formula	space group	system	method	E_surf [J/m^2]
Ga5As3Te3	Cm	(010) surface	DFT-r2SCAN	0.5